Simulation summary

Zr3Ti2Si3(102) slab [Fmm2] by DFT-r2SCAN -> surface energy 1.95 J/m2
HgGaS2Cl(010) slab [Pca21] by r²SCAN+rVV10 -> semilocal electron affinity 5.59 eV, semilocal ionisation energy 7.72 eV
Pr3RhTe4 [R3m] by r²SCAN+rVV10 -> formation energy -1.38 eV/atom
Sc12Hf11WN24 [P-3m1], anion: N by DFT-r2SCAN -> energy of hydrolysis to NH3 -1.69 eV per H₂O
KLi2Al3Si2O10 [C2] by DFT-r2SCAN -> magnetic moment 0.00 μB/atom
Ba24In15BiP32 [P1] by HSEsol -> volume 29.4 Å³/atom
LiAg2GaF6 [P21/c] by G0W0@r²SCAN, before the exciton -> calculated band gap by G0W0, before the exciton 5.71 eV
Mn2Fe3 [C2/c], (20-1) surface by DFT-r2SCAN -> work function 4.48 eV
La4PdGa12(110) slab [Im-3m] by DFT-r2SCAN -> surface energy 0.95 J/m2
CuSc15O24 [R-3] by DFT-r2SCAN -> calculated band gap 1.43 eV
La2ZnGeO2 [P63/mmc] by DFT-r2SCAN -> shear modulus 57 GPa, Young's modulus 142 GPa
ilmenite-type MgSnO3 [R-3] by r²SCAN+rVV10 -> magnetic moment 0.00 μB/atom
SrCe2O4(130) slab [Cmcm] by DFT-r2SCAN -> surface energy 0.71 J/m2
Li2Sn2Te3 [R-3m] by DFT-r2SCAN -> density 5.23 g/cm³, energy above competing phases 40 meV/atom, cohesive energy 2.98 eV/atom
SO2 [Aea2], start: HSE06 by GW (G0W0@HSE06) -> calculated band gap 6.94 eV
Fe3Al13 [R3c] by DFT-r2SCAN -> volume 14.3 Å³/atom